Calculated properties

We ran HSE06 hybrid DFT on Ti₂SiN (space group R3̄m) and found that its electronic density of states near the Fermi level (within about 0.2 eV) is 0.512 states/eV per atom and its avg. Fermi velocity v_F is 5.138 10⁵ m/s.